DFT results

| Compound | Symmetry | Functional | Remark | θD from elastic constants [K] |
|---|---|---|---|---|
| BaMgOS | P63mc | HSE06 | - | 303.4 |
| SnPbTi2O6 | P4mm, #99 | PBEsol | - | 309.0 |
| La3SnP4 | Pm-3m, #221 | PBEsol | - | 291.6 |
| KGeH3 | P21/m, #11 | PBEsol | - | 245.0 |
| Cu2HgGeS2Te2 | Fmm2 | PBEsol | - | 216.3 |
| Bi2InSe4Cl | C2/m | r2SCAN | doubtful: it relaxed to a cell whose proportions differ from the given one's by over 8% | 169.6 |
| Mg4ZnTe5 | R3m, #160 | PBEsol | - | 186.7 |
| Cd2Zn2S3Se | R3m, #160 | LDA | - | 261.7 |
| BaGaInS4 | P4/nbm, #125 | PBEsol | - | 234.2 |
| AgAlTe2 | Pmn21, #31 | PBEsol | - | 181.8 |
| GeSi3 | P-6m2, #187 | r2SCAN | - | 549.4 |
| NbIn2 | P4/mmm, #123 | HSEsol | - | 243.4 |